DFT results

Sc4RhAl12 (#229)
functional: DFT-r2SCAN
Sc 3d PDOS at EF (states/eV/Sc atom): 0.53
Rh 4d PDOS at EF (states/eV/Rh atom): 0.16
Al 3p PDOS at EF (states/eV/Al atom): 0.17

La5Rh2Bi (#140)
functional: DFT-r2SCAN
electric field gradient Vzz at Rh: -0.45 ×10²¹ V/m²
EFG asymmetry parameter η at the Rh site: 0.35
electric field gradient Vzz at Bi: -1.94 ×10²¹ V/m²
EFG asymmetry parameter η at the Bi site: 0.00
abs(CQ) for Bi: 19.8 MHz
position of the highest-frequency peak in the bismuth NQR spectrum: 3.30 MHz

Ba2MgZn2 (#15)
functional: DFT-r2SCAN
free-carrier plasma energy without interband screening: 2.50 eV
lowest unscreened intraband plasma energy over electric-field directions: 2.22 eV
position of the lowest plasmon resonance: 9.18 eV
localised surface plasmon Q factor (−ε1/ε2) for 633 nm light: 1.0
absorptance averaged over the solar spectrum in the opaque limit: 35 %
daylight transmittance of a 10 nm film: 45 %

KBa4Np3O12 (#229)
functional: DFT-r2SCAN
E_form: -3.17 eV/atom

Sr6CoRu2O12 (#12)
functional: r2SCAN+U
K/G: 1.90
vl: 6.16 km s⁻¹
vt: 3.43 km s⁻¹
average sound velocity: 3.82 km s⁻¹
Debye temp.: 474 K
lower limit of lattice thermal conductivity: 1.3 W/(m K)

RbCuNpS3 (#63)
functional: DFT-r2SCAN
average volume of rubidium atoms by Bader partitioning: 27.8 Å³
average volume of copper atoms by Bader partitioning: 13.4 Å³
average volume of neptunium atoms by Bader partitioning: 18.9 Å³
average volume of sulfur atoms by Bader partitioning: 30.0 Å³

In2GaBr3 (Immm)
functional: r2SCAN+rVV10
splitting of the top two valence bands: 0.90 eV

CdZnO2 (R3m)
functional: DFT-r2SCAN
first-order pressure coefficient of the electronic gap: 1.0 meV/GPa
calculated band gap volume deformation potential: -0.12 eV
calculated direct-gap volume deformation potential aV: -0.12 eV
bulk modulus B: 119 GPa